Calculations on gaseous GeHMeCl (name: chlorohydrido(methyl)germanium) with G0W0@ωB97X-D3(BJ)//ωB97X-D3(BJ) (remark: not checked against measurements) yield an ionisation energy of occupied level 7, counted from the highest, degenerate levels grouped of 12.7 eV, an ionisation energy of occupied level 8, counted from the highest, degenerate levels grouped of 13.0 eV, an ionisation energy of occupied level 9, counted from the highest, degenerate levels grouped of 14.9 eV, an ionisation energy of occupied level 10, counted from the highest, degenerate levels grouped of 17.0 eV, an ionisation energy of occupied level 11, counted from the highest, degenerate levels grouped of 17.7 eV and an ionisation energy of occupied level 12, counted from the highest, degenerate levels grouped of 23.1 eV. Calculations on gaseous RuHCl3 (name: trichlorohydridoruthenium) with G0W0@ωB97X-D3(BJ)//ωB97X-D3(BJ) (remark: not checked against measurements; a ground state's spin is unsure) yield an ionisation energy of occupied level 7, counted from the highest, degenerate levels grouped of 25.3 eV.